Computed values

compound; space group; case; method; remark; electron affinity [eV]; observed
3R-WS₂; No. 160; sheet, 2 layers; r2SCAN meta-GGA; doubtful; 3.9; -
InTaS2Se2; Pm; sheet, 3 layers; HSE06 hybrid DFT; doubtful; 5.5; -
Si₂N₂O; -; (110) film, about 14 Å thick, with P for the outermost N; HSE06@PBE; -; 3.5; -
rhombohedral MgZnO₂(112̄0) surface; No. 160; 4.8 Å film; r2SCAN meta-GGA; -; 3.2; -
orthorhombic Al₃N₂As(1 0 0) surface; No. 44; 6.6 Å film; DFT (PBEsol); -; 3.6; -
wurtzite MgTe; P63mc; (10-10) surface, 4.0 Å film; DFT (PBE); -; 3.0; -
rhombohedral CsSbF₆(112̄0) surface; No. 148; 11.3 Å film; r2SCAN meta-GGA; -; 3.8; -
rhombohedral NaNbO₃(112̄0) surface; No. 161; 8.2 Å film; DFT (PBEsol); -; 4.3; -
Sn₃PbS₂Se₂; -; sheet; rSCAN; doubtful; 3.2; -
trigonal Ge₇C(112̄0) surface; No. 156; 7.6 Å film; r2SCAN meta-GGA; -; 4.4; -
rhombohedral PbSnSTe(112̄0) surface; No. 160; 8.8 Å film; PW91; -; 3.7; -
tetragonal SnPbS₂(1 1 0) surface; No. 123; 11.7 Å film; r2SCAN meta-GGA; -; 3.0; -
rutile (TiO₂); -; (1 0 0) face, 7.0 Å film; DFT (PBE); -; 5.7; TiO2 (rutile, P42/mnm): electron affinity = 4 eV (single crystal, derived from Au barrier height, assuming effective mass 9 m0, Au Schottky barrier)
BN; -; (110) film, about 9 Å thick, with Al for the outermost B; HSE06@PBE; -; 2.4; -
tetragonal YSc₄N₅(1 1 0) surface; No. 139; 6.9 Å film; PW91; -; 3.0; -
monoclinic H₄FeMnO₄; No. 10; sheet, 2 layers; r²SCAN+rVV10; not the ground state; 1.2; -